Computed values

We ran DFT (LDA) on LiCu3AgZn4 [Imm2] (remark: doubtful: it includes the strain energy of another functional's geometry) and found that its E_f is -0.08 eV atom⁻¹.
When MgAg2SiS4 [I-42m] is calculated with r²SCAN+D4 (remark: doubtful: it includes the strain energy of another functional's geometry), the E_f is -0.81 eV atom⁻¹.
When BaZnTiSe4 [P4/nbm] is calculated with DFT-HSE06, the E_f is -1.45 eV atom⁻¹.
We ran MS-B86bl on Ga5P3Sb2 [Imm2] (remark: doubtful: it includes the strain energy of another functional's geometry) and found that its E_f is -0.25 eV atom⁻¹.
When ScZrSi [P4/nmm] is calculated with DFT-HSE06 (remark: doubtful: it includes the strain energy of another functional's geometry), the E_f is -0.70 eV atom⁻¹.
When Cs2ZnCl3F2 [Amm2] is calculated with DFT (LDA) (remark: doubtful: it relaxed to a cell whose proportions differ from the given one's by over 8%), the E_f is -2.12 eV atom⁻¹.
We ran DFT-PBEsol on Hf3Zr3O2 [P1] and found that its E_f is -1.48 eV atom⁻¹.
When MgPt5Zn4 [P4/mmm] is calculated with r²SCAN+SOC (remark: doubtful: it includes the strain energy of another functional's geometry), the E_f is -0.65 eV atom⁻¹.
We ran revTPSS on Sr2CaI6 [C2/m] (remark: doubtful: it includes the strain energy of another functional's geometry) and found that its E_f is -1.86 eV atom⁻¹.
When Pd2Pt3Te [C2/m] is calculated with DFT-PBEsol, the E_f is -0.10 eV atom⁻¹.
We ran MS-B86bl on Bi6Cu2SiGeSe14 [P3] (remark: doubtful: it includes the strain energy of another functional's geometry) and found that its E_f is -0.23 eV atom⁻¹.
When BaLu2NiO5 [Immm] is calculated with DFT-PBEsol (remark: doubtful), the E_f is -2.77 eV atom⁻¹.